Computed values

## Ti [P6/mmm]
r2SCAN-L results
theoretical bandgap: 0.00 eV
experiment: Ti (P63/mmc): band gap = 0 eV (a metal, no gap)

## Sn<sub>4</sub>S<sub>4</sub>Se<sub>3</sub>Te [P3m1]
r2SCAN+rVV10 results
theoretical bandgap: 0.00 eV

## HfRuSi [P-6m2]
MS-B86bl results
cell volume per atom: 15.8 Å³/atom

## FeRuAl<sub>2</sub> [P4/mmm]
SevenNet-l3i5 (machine-learned potential) results
Debye characteristic temperature from elastic data: 475.4 K